Calculated properties

[r²SCAN] CuY₃GeSe₇ in P6₃, No. 173: rms vibrational amplitude of yttrium along a single axis at T = 298 K = 0.103 angstrom, rms vibrational amplitude of copper along a single axis at T = 298 K = 0.130 angstrom, rms vibrational amplitude of germanium along a single axis at T = 298 K = 0.090 angstrom, rms vibrational amplitude of selenium along a single axis at T = 298 K = 0.096 angstrom
[r²SCAN] GdLa₁₅O₂₄ in C2, No. 5: rms vibrational amplitude of lanthanum along a single axis at T = 298 K = 0.070 angstrom, rms vibrational amplitude of gadolinium along a single axis at T = 298 K = 0.068 angstrom, rms vibrational amplitude of oxygen along a single axis at T = 298 K = 0.088 angstrom
[r²SCAN] Na₃BS₃ in C2/c, No. 15: rms vibrational amplitude of sodium along a single axis at T = 298 K = 0.237 angstrom, rms vibrational amplitude of boron along a single axis at T = 298 K = 0.118 angstrom, rms vibrational amplitude of sulfur along a single axis at T = 298 K = 0.127 angstrom
[r²SCAN] MAB phase Mn2AlB2 in Cmmm: rms vibrational amplitude of manganese along a single axis at T = 298 K = 0.057 angstrom, rms vibrational amplitude of aluminum along a single axis at T = 298 K = 0.066 angstrom, rms vibrational amplitude of boron along a single axis at T = 298 K = 0.064 angstrom
[r²SCAN] Bi₂Ba₂O₇ in Imma, No. 74: rms vibrational amplitude of barium along a single axis at T = 298 K = 0.097 angstrom, rms vibrational amplitude of bismuth along a single axis at T = 298 K = 0.062 angstrom, rms vibrational amplitude of oxygen along a single axis at T = 298 K = 0.096 angstrom
[r²SCAN] Ba3Sc2O6 in I4/mmm: rms vibrational amplitude of barium along a single axis at T = 298 K = 0.083 angstrom, rms vibrational amplitude of scandium along a single axis at T = 298 K = 0.069 angstrom, rms vibrational amplitude of oxygen along a single axis at T = 298 K = 0.100 angstrom
[r²SCAN] Bi₂O₂Se in I4/mmm, No. 139: rms vibrational amplitude of bismuth along a single axis at T = 298 K = 0.108 angstrom, rms vibrational amplitude of oxygen along a single axis at T = 298 K = 0.089 angstrom, rms vibrational amplitude of selenium along a single axis at T = 298 K = 0.127 angstrom
[r²SCAN] Sr6ScAl(BO3)6 in R-3: rms vibrational amplitude of strontium along a single axis at T = 298 K = 0.080 angstrom, rms vibrational amplitude of scandium along a single axis at T = 298 K = 0.068 angstrom, rms vibrational amplitude of aluminum along a single axis at T = 298 K = 0.066 angstrom, rms vibrational amplitude of boron along a single axis at T = 298 K = 0.073 angstrom, rms vibrational amplitude of oxygen along a single axis at T = 298 K = 0.084 angstrom
[r²SCAN] Gd₂OS₂ in P2₁/c, No. 14: rms vibrational amplitude of gadolinium along a single axis at T = 298 K = 0.077 angstrom, rms vibrational amplitude of oxygen along a single axis at T = 298 K = 0.081 angstrom, rms vibrational amplitude of sulfur along a single axis at T = 298 K = 0.087 angstrom